DFT results

Task: estimate the ωB97X-D3(BJ) result for the gas-phase reaction Ti(N(CH3)2)4 + cyclo[CH2SiH2CH2SiH2] → Ti(CH2SiH2CH2SiH2N(CH3)2)(N(CH3)2)3 (second reactant: a molecular model of a carbosilane ring of two Si; surface modeled: a low-k organosilicate).
Answer: Hirshfeld atomic charge q(Ti) in the product 0.48 e and product Hirshfeld net charge on the reaction-site Si 0.35 e

Q: What does ωB97X-D3(BJ) give for the formation of Ti(SiH₂Br)Br₃ from TiBr₄ and SiH₂ via gas-phase insertion?
A: The Hirshfeld atomic charge q(Ti) in the product is 0.27 e and the Hirshfeld atomic charge q(Si) in the product is 0.17 e.

Task: estimate the ωB97X-D3(BJ) result for the formation of Ti(SiF₂I)I₃ from TiI₄ and SiF₂ via gas-phase insertion (remark: the bond is only partly broken in the product).
Answer: Hirshfeld atomic charge q(Ti) in the product 0.11 e and Hirshfeld atomic charge q(Si) in the product 0.34 e